DFT results

Crystal; Space group; Case; Theory; W–W distance for the most elongated W–W neighbor pair under 17.5% shear strain [angstrom]; W–W distance for the most elongated W–W neighbor pair under 21% shear strain [angstrom]; W–W distance for the most elongated W–W neighbor pair under 24.5% shear strain [angstrom]; W–W distance for the most elongated W–W neighbor pair under 28% shear strain [angstrom]; W–W distance for the most elongated W–W neighbor pair under 31.5% shear strain [angstrom]; W–W distance for the most elongated W–W neighbor pair under 35% shear strain [angstrom]
W; Im-3m, cubic; pure shear stress on the (110) plane in the [001] direction; r2SCAN; 3.040; 3.108; 3.176; 3.245; 3.313; 3.382